{"formula": "o-phase Hf₀.₅Zr₀.₅O₂ with W(001) top and bottom electrodes and 6.0 added O per nm²", "case": "model's only Zr atom bonded to six O in the orthorhombic Hf0.5Zr0.5O2 in a stack", "xc": "PBEsol on r2SCAN geometries", "remark": "atoms' shifts narrowly missed their lab check; one small model of the interface; the stack has a lower, rebuilt form; the shift's zero is unsure by a few tenths of an eV", "initial-state Zr 3d binding-energy shift (relative to the mean line 3 to 5.5 Å from the metal in the orthorhombic Hf0.5Zr0.5O2) [eV]": -0.15}